PBEsol ΔSCF on r2SCAN+rVV10 geometries predicts that an O atom (in C2H6GaO3; bonded to 2 O) of the adsorbed product of the step O-GaMe2* + O3 → O-GaMe(OOOMe)* (earlier: GaMe3 binds at O-H and loses Me as CH4) on α-cristobalite SiO2(101) with 4.9 single silanols per nm² (coverage 0.61 per nm²) (remark: its lab check passed, but had no case like this; the product may have lower forms; less sure, as electrons probably drifted into a level that the hole pulls down) has an E<sub>B</sub>(O 1s) (adsorbate-free surface E<sub>vac</sub> = 0, calibrated to one experimental line) of 540.14 eV and an O 1s binding energy shift relative to the substrate peak of 2.20 eV.

r2SCAN with half a core hole predicts that an O atom (neighbours Ga at 1.83 Å (which has 5 O), Ga at 1.86 Å (5 O), In at 2.17 Å (6 O)) in amorphous ternary oxide containing indium and gallium in a mole ratio of 1 to 2 (defect-free, quenched sample 6, 1 eV broadening, energy scale calibrated to ZnO's measured peak) (remark: such values missed their lab check; a learned potential made the glass) has a leading-edge position of the O K-edge XAS at σ<sub>abs</sub> = 0.25 Mb of 532.53 eV, an O K-edge absorption centroid position in the 528–548 eV window of 539.48 eV, an O K-edge XANES peak energy (peak 1 of 2) of 534.5 eV and a hν at the 2nd of 2 O K-edge absorption maxima of 540.4 eV.